DFT results

CuAgCdGeTe$_4$ [I$\bar{4}$, #82]; rev-vdW-DF2; enthalpy of mixing ΔH$_{mix}$ from the I$\bar{4}$2m end members Cu$_2$CdGeTe$_4$ and Ag$_2$CdGeTe$_4$ -1.403 meV atom⁻¹